DFT results

wurtzite GaN doped with 25% Sc on the cation sites, (0001) film at -2% biaxial strain, one quasi-random Ga36Sc12N48 cell, single domain by DFT-r2SCAN (remark: not checked against measurements) -> stiffness matrix element C11 321 GPa, stiffness matrix element C12 157 GPa, stiffness matrix element C13 125 GPa, stiffness matrix element C33 315 GPa, stiffness matrix element C44 73 GPa
monoclinic HfO2 (No. 14), Nb_Hf defect, charge +1, no free-carrier scattering, 1e20 defects/cm³, averaged over directions by HSE06 (partly with r2SCAN force constants) + T-matrix and Boltzmann transport (remark: the same calculation in r2SCAN missed its lab check on dopants that give free carriers; the host's anharmonic force constants fit less well than usual) -> LTC at 300 K with the defect modelled solely by its mass difference ΔM 12.6 W m-1 K-1
cubic Al-La compound Al2La (No. 227), La_i defect by PBEsol + transition-state theory with r2SCAN vibrations (remark: the same calculation in r2SCAN missed its lab check on diffusion in compounds; its lowest form is La on Al's site plus Al interstitial; a lower path may exist) -> log10 of the defect diffusion coefficient in cm²/s at 300 °C -13.8
Ir(C2H4)(ads) → Ir(ads) + C2H4(ads) on Ir(111) by optB88-vdW//rev-vdW-DF2 (remark: the same calculation in rev-vdW-DF2 missed its lab check) -> forward barrier Ea,fwd, referenced to the adsorbed reactant 1.12 eV
H3PO4-facilitated splitting of the Si–N linkage of Si(OH)3-NHSiH3 (a molecular model of silicon nitride) by water in aqueous media, 3 further explicit waters, etchant at 1 mol/L, associative path by ωB97M-V/C-PCM//B3LYP-D4 (remark: this method missed its lab check; the change with temperature is unreliable; ωB97M-V's Si-N barriers are far below those from measured etch rates) -> log10 of the pseudo-first-order Eyring rate constant per bond in s⁻¹ at 80 °C and 1 mol/L etchant 4.6, log10 of the pseudo-first-order Eyring rate constant per bond in s⁻¹ at 160 °C and 1 mol/L etchant 4.1
gaseous ZrEt⁻, triplet, anion of: ethylzirconium by r2SCAN-D4//ωB97X-D3(BJ) (remark: the singlet is spin-contaminated, so the true gap is probably about twice this) -> singlet energy relative to the triplet (without ZPE) 0.20 eV
free-standing (110) film of 7 cation layers cut from zinc blende (F-43m) GaN, indexed on a 4.5 × 4.5 × 4.5 Å cell, bare by HSE06 on r2SCAN+rVV10 geometries (remark: not checked against measurements) -> surface energy γ (mean of both faces) 1.93 J/m2, energy relative to bulk wurtzite (P63mc) 511.6 meV per cation, energy of the crystal that it was cut from relative to the bulk wurtzite (P63mc) phase 18.1 meV per cation, vacuum-level difference ΔE_vac between the two sides (absolute value) 0.00 eV
monoclinic (P21/c) Hf0.5Zr0.5O2 with La on 12.5% of the cation sites and W on 6.25% of the cation sites, stress-free, one quasi-random Hf13Zr13La4W2O64 cell by DFT (LDA) (remark: not checked against measurements; the monoclinic phase is strongly distorted) -> orientationally averaged ε∞ 5.22